First-principles data

crystal; method; formation energy referenced to the atom in crystalline Si and the host in the same charge state [eV]
P migration in charge state +1 along the O-Si⁴⁺-O path at the Si(111)/SiO2 interface under +3.7% strain (model E, around site 34, Si-O-Si angles 155° and 145°); r²SCAN (CP2K, relaxed, arrangements: 3); 2.32